Calculated properties

| crystal | symmetry | system | method | result |
|---|---|---|---|---|
| In5GaAs6 | Cm, monoclinic | - | MACE-MPA-0 (machine-learned potential) | bulk modulus 53 GPa |
| Pt2Ni2GeSi3 | Pm | -0.8% biaxial strain in the (010) plane | PET-OMat-S (machine-learned potential) | V/N 14.1 Å3/atom |
| EuIr3Pb6 | Cmcm, orthorhombic | - | PBE+U | highest spin magnetic moment among all atomic sites 6.770 Bohr magnetons |
| AlBN2 | R3m, rhombohedral | - | rSCAN | V/N 8.2 Å3/atom |